DFT results

* In₂Sc₃Y₂N₇ [R3m, #160], under biaxial strain of -4.5% in the (0001) plane, other dimensions fixed: r²SCAN energy relative to the unstrained cell 85.48 meV/atom, mean in-plane stress, positive in tension -26.54 GPa
* SnGe3Si6 [I-4m2], -3% uniaxial strain along [110], other dimensions held: GGA-PBEsol energy relative to the unstrained cell 8.308 meV/atom, uniaxial stress, positive in tension -4.065 GPa
* beta-tellurium(VI) oxide, biaxial ε∥ = -2%, (0001) plane: DFT-LDA energy relative to the unstrained cell 4.356 meV/atom, mean in-plane stress, positive in tension -3.199 GPa
* AlB₃N₄ [P4̄m2, #115], biaxial ε∥ = +3.6%, (001) plane: CHGNet 0.3.0 (machine-learned potential) energy relative to the unstrained cell 22.58 meV/atom, mean in-plane stress, positive in tension 14.21 GPa